Calculated properties

| Formula | Symmetry | System | Method | Result |
|---|---|---|---|---|
| cubic Mg4Se3S | Pm-3m | - | PBE | density 3.781 g/cm³; mean distance to the nearest neighbour 2.719 Å; lattice constant a 5.438 Å; mean distance from the Mg site to its 6 nearest neighbours 2.719 Å |
| tetragonal InScN2 | P-4m2 | (001) biaxial strain, ε = +0.5% | PBEsol | volume 14.9 Å³/atom |
| monoclinic AlGaHfMoO8 | Cm | (010) biaxial strain, ε = +1.2% | r2SCAN | energy relative to the unstrained cell 3.510 meV/atom; mean in-plane stress, positive in tension 3.910 GPa |
| In4AsSb3 | Cm | at 0.5 GPa | PET-OMat-S (machine-learned potential) | volume 34.3 Å³/atom |